Calculated properties

tetragonal MnNbO4 (I-4m2), (100) face, film thickness 3.9 Å
functional: DFT-PBEsol
valence band maximum below the vacuum level: 6.42 eV

Hf3S2SeTe3, ultrathin sheet
functional: TASK
valence band maximum below the vacuum level: 4.94 eV